First-principles data

OFR2 gives Sc2Sn in P4/nmm a cell volume per atom of 23.3 Å^3/atom.
PBEsol predicts that NbTaO$_5$ in Pm has a cell volume per atom of 13.7 Å^3/atom.
PBEsol predicts that CdPb$_3$Se$_2$Te$_2$ in R-3m ((11-20) in-plane biaxial strain of +0.75%) has a cell volume per atom of 29.3 Å^3/atom.
MS2 predicts that TaLaBa$_2$O$_6$ in Pmm2 has a cell volume per atom of 17.9 Å^3/atom.
r²SCAN gives TaAu3 in I4/mmm a cell volume per atom of 17.2 Å^3/atom.
PBEsol predicts that Al$_3$Zn$_3$Ag$_2$ in R32 has a cell volume per atom of 15.6 Å^3/atom.
HSE12s predicts that AlB$_2$ in P6/mmm (ε_[11-20] = +2%, uniaxial) has a cell volume per atom of 8.6 Å^3/atom.
HSE06 gives Mo$_2$Hf$_3$C$_2$N$_3$ in R3m (at 2.5 gigapascals) a cell volume per atom of 11.3 Å^3/atom.